Calculated properties

## SrMgAuAg in R3m, No. 160
LAK results
N(E) within ~0.2 eV of E$_{F}$: 0.446 states/eV per atom
average Fermi velocity: 7.556 10⁵ m/s

## Ca$_{2}$ScSe$_{3}$ in Immm, No. 71
DFT (PBEsol) results
N(E) within ~0.2 eV of E$_{F}$: 0.377 states/eV per atom

## TiReS$_{3}$Se in P3m1, No. 156
r²SCAN+rVV10 results
N(E) within ~0.2 eV of E$_{F}$: 0.509 states/eV per atom
spin polarisation in the vicinity of the Fermi level: 65.70 %
maximum local spin moment: 0.594 Bohr magnetons

## FeCo$_{4}$Mn in P6/mmm, No. 191, -2.4% [0001] uniaxial strain
PBEsol+SOC results
remark: doubtful
N(E) within ~0.2 eV of E$_{F}$: 1.565 states/eV per atom
maximum local spin moment: 2.089 Bohr magnetons
maximum absolute local orbital moment: 0.045 Bohr magnetons